First-principles data

Q: What does r²SCAN+rVV10 give for trigonal Cd₂CaSb₂ [P3̄m1]?
A: The principal EFG component Vzz at the Sb site is 1.23 ×10²¹ V/m², the Sb quadrupolar asymmetry parameter ηQ is 0.00, the Sb quadrupolar coupling constant CQ (absolute value) is 16.1 MHz and the highest NQR transition frequency for Sb is 4.83 MHz.

Q: What does r2SCAN give for tetragonal IrNiBaP₂ [I4̄m2]?
A: The principal EFG component Vzz at the Ir site is 1.44 ×10²¹ V/m², the Ir quadrupolar asymmetry parameter ηQ is 0.00, the Ir quadrupolar coupling constant CQ (absolute value) is 28.4 MHz and the highest NQR transition frequency for Ir is 14.2 MHz.

Q: What does r2SCAN give for orthorhombic GaIn₂Pt₂ [Immm]?
A: The principal EFG component Vzz at the Pt site is -16.5 ×10²¹ V/m² and the Pt quadrupolar asymmetry parameter ηQ is 0.03.

Q: What does r²SCAN+rVV10 give for rhombohedral Zr₄HgS₈ [R3̄m]?
A: The principal EFG component Vzz at the Hg site is -4.12 ×10²¹ V/m², the Hg quadrupolar asymmetry parameter ηQ is 0.00, the Hg quadrupolar coupling constant CQ (absolute value) is 38.6 MHz and the highest NQR transition frequency for Hg is 19.3 MHz.

Q: What does r2SCAN give for tetragonal Zn₄Au [I4/m]?
A: The principal EFG component Vzz at the Au site is 4.67 ×10²¹ V/m², the Au quadrupolar asymmetry parameter ηQ is 0.00, the Au quadrupolar coupling constant CQ (absolute value) is 61.7 MHz and the highest NQR transition frequency for Au is 30.9 MHz.

Q: What does r²SCAN+rVV10 give for monoclinic OsTb₄Cl₄ [C2/c]?
A: The principal EFG component Vzz at the Os site is 16.4 ×10²¹ V/m², the Os quadrupolar asymmetry parameter ηQ is 0.10, the Os quadrupolar coupling constant CQ (absolute value) is 341 MHz and the highest NQR transition frequency for Os is 171 MHz.

Task: estimate the r2SCAN result for orthorhombic InAu₂AgMg₂Y₃ [Amm2].
Answer: principal EFG component Vzz at the Au site 20.7 ×10²¹ V/m², Au quadrupolar asymmetry parameter ηQ 0.17, Au quadrupolar coupling constant CQ (absolute value) 273 MHz and highest NQR transition frequency for Au 137 MHz

Q: What does r2SCAN give for tetragonal CuPt₇Ge₂ [I4/mmm]?
A: The principal EFG component Vzz at the Ge site is -0.59 ×10²¹ V/m².

Q: What does r2SCAN give for Y2IrO6 [P21/c]?
A: The principal EFG component Vzz at the Ir site is -8.10 ×10²¹ V/m², the Ir quadrupolar asymmetry parameter ηQ is 0.38, the Ir quadrupolar coupling constant CQ (absolute value) is 160 MHz and the highest NQR transition frequency for Ir is 81.9 MHz.

Q: What does r²SCAN+U give for monoclinic IrCu₂Ba₂O₆ [C2/m]?
A: The principal EFG component Vzz at the Ir site is -4.66 ×10²¹ V/m², the Ir quadrupolar asymmetry parameter ηQ is 0.70, the Ir quadrupolar coupling constant CQ (absolute value) is 92.0 MHz and the highest NQR transition frequency for Ir is 49.6 MHz.

Q: What does r2SCAN give for tetragonal AuCu₂SiS₄ [I4̄2m]?
A: The principal EFG component Vzz at the Au site is 10.2 ×10²¹ V/m² and the Au quadrupolar asymmetry parameter ηQ is 0.00.

Task: estimate the r2SCAN result for tetragonal AuCu₃Ba₂Sb₄ [P4̄m2].
Answer: principal EFG component Vzz at the Au site -2.31 ×10²¹ V/m² and Au quadrupolar asymmetry parameter ηQ 0.00

Task: estimate the r2SCAN result for orthorhombic PtZrMg₂ [Cmcm].
Answer: principal EFG component Vzz at the Pt site 5.41 ×10²¹ V/m² and Pt quadrupolar asymmetry parameter ηQ 0.86

Q: What does r2SCAN give for monoclinic AgPtSr₂ [P2₁/m]?
A: The principal EFG component Vzz at the Pt site is 11.4 ×10²¹ V/m² and the Pt quadrupolar asymmetry parameter ηQ is 0.13.

Task: estimate the r2SCAN result for tetragonal PtNi₃ [P4/mmm].
Answer: principal EFG component Vzz at the Pt site 7.66 ×10²¹ V/m² and Pt quadrupolar asymmetry parameter ηQ 0.00

Q: What does r²SCAN+rVV10 give for trigonal Au₆RbCs₃S₅ [P31m]?
A: The principal EFG component Vzz at the Au site is -54.8 ×10²¹ V/m², the Au quadrupolar asymmetry parameter ηQ is 0.10, the Au quadrupolar coupling constant CQ (absolute value) is 724 MHz and the highest NQR transition frequency for Au is 363 MHz.

Q: What does r2SCAN give for rhombohedral Al₂AuBa [R3m]?
A: The principal EFG component Vzz at the Au site is 26.5 ×10²¹ V/m² and the Au quadrupolar asymmetry parameter ηQ is 0.00.

Q: What does r²SCAN+rVV10 give for triclinic Be₂HgRb₂Br₆ [P1̄]?
A: The principal EFG component Vzz at the Hg site is -7.12 ×10²¹ V/m² and the Hg quadrupolar asymmetry parameter ηQ is 0.61.

Task: estimate the r2SCAN result for Cr2Pd9Pt [P4/mmm].
Answer: principal EFG component Vzz at the Pt site -4.18 ×10²¹ V/m² and Pt quadrupolar asymmetry parameter ηQ 0.00

Q: What does r2SCAN give for Ca2IrPt3Sn4 [P-4m2]?
A: The principal EFG component Vzz at the Ir site is -4.38 ×10²¹ V/m² and the Ir quadrupolar asymmetry parameter ηQ is 0.00.

Q: What does r2SCAN give for triclinic AuAg₅Se₃ [P1̄]?
A: The principal EFG component Vzz at the Au site is 24.6 ×10²¹ V/m², the Au quadrupolar asymmetry parameter ηQ is 0.48, the Au quadrupolar coupling constant CQ (absolute value) is 325 MHz and the highest NQR transition frequency for Au is 169 MHz.

Task: estimate the r²SCAN+rVV10 result for orthorhombic AlAuLa₂Te₅ [Cmc2₁].
Answer: principal EFG component Vzz at the Au site 22.6 ×10²¹ V/m², Au quadrupolar asymmetry parameter ηQ 0.20, Au quadrupolar coupling constant CQ (absolute value) 299 MHz and highest NQR transition frequency for Au 150 MHz

Q: What does r2SCAN give for hexagonal PtFe₃Sc₂ [P6₃/mmc]?
A: The principal EFG component Vzz at the Pt site is -21.3 ×10²¹ V/m² and the Pt quadrupolar asymmetry parameter ηQ is 0.00.

Task: estimate the r2SCAN result for trigonal ZnAuLaP₂ [P3m1].
Answer: principal EFG component Vzz at the Au site 20.4 ×10²¹ V/m² and Au quadrupolar asymmetry parameter ηQ 0.00